| Formula | System | Theory | Remark | Quadrupole coupling C_Q of ¹⁷O [MHz] |
|---|---|---|---|---|
| amorphous InGaZnO$_{4}$ quenched at 270 K/ps | O atom (bonded to 1 In, 1 Ga and 2 Zn at 1.86 to 2.31 Å), defect-free, melt-quenched sample 8 | r²SCAN with semicore states | such values missed their lab check; a learned potential made the glass | -3.14 |